compound, symmetry, method, remark, ΔH_mix relative to CaPdP (Pmc21) and SrPdP (Pmc21) [meV atom⁻¹]
orthorhombic SrCaPd₂P₂, Pmm2, HISS, doubtful: the cell and its end members may not have kept one structure, 42.44